Computed values

Q: What does r²SCAN+rVV10 give for Fm-3m Cu(100) on Pnma CaTiO3(010) (remark: this method failed a lab check: work of separation)?
A: The work of separation W_sep is 1.13 J/m2.